First-principles data

DFT-r2SCAN predicts that O12 W1 Y6 [R3̄] has a rms displacement along one axis at 0 K (Y) of 0.035 Å, a rms displacement along one axis at 0 K (W) of 0.026 Å and a rms displacement along one axis at 0 K (O) of 0.055 Å.
r²SCAN+rVV10 gives CsTl2CdCl5 [I4/mcm] a rms displacement along one axis at 0 K (Cs) of 0.052 Å, a rms displacement along one axis at 0 K (Tl) of 0.051 Å, a rms displacement along one axis at 0 K (Cd) of 0.049 Å and a rms displacement along one axis at 0 K (Cl) of 0.070 Å.